Calculated properties

| compound | symmetry | case | theory | result |
|---|---|---|---|---|
| In3Te4 | R-3m | Co incorporated on the In sublattice (Co_In) (site 1 of 2), on 1 of 12 sublattice sites | DFT-HSE06 | D(E) averaged from about 0.4 eV below to about 0.4 eV above EF 0.259 states/eV per atom |
| Cu2FeGeSe4 | Fmm2 | - | PBEsol+DMFT | max. long-lived d moment (PM state) 3.022 Bohr magnetons; maximum short-time (τ = 0) d-shell moment 3.124 Bohr magnetons |
| MoPt3Cu2(101) surface | P4/mmm | d_slab = 10.7 Å | DFT-HSE06 | D(E) averaged from about 0.2 eV below to about 0.2 eV above EF 0.417 states/eV per atom |
| Pt5S2Se6Te2 | P1 | Sb incorporated on the Te sublattice (Sb_Te) (site 1 of 2), on 1 of 4 sublattice sites | rVV10 | D(E) averaged from about 0.4 eV below to about 0.4 eV above EF 0.300 states/eV per atom |